Computed values

formula & symmetry & case & method & remark & quadrupole coupling eQVzz/h of ⁴⁷Ti [MHz] & field-gradient asymmetry η \\
\hline
HfZrO4 & Pc & Ti on Hf's site next to Y on Zr's site, polar orthorhombic phase, Hf and Zr in alternate (001) planes, charge 0, spin 1/2, about C1 symmetry, nucleus: Ti with 7 O at 1.93 to 2.29 Å, part of the defect, 2.03 Å from the atom with the most spin & HSE06 hybrid DFT & not checked against measurements; a lower, rearranged state exists & 34.2 & 0.43 \\
rutile (titanium dioxide) & - & Tc-for-Ti substitution, charge +1, spin 1, about C2 symmetry, nucleus: Ti with 6 O at 1.93 to 1.99 Å, 3.58 Å from the atom with the most spin, mean of 2 alike & HSE06 hybrid DFT & not checked against measurements & -17.8 & 0.29 \\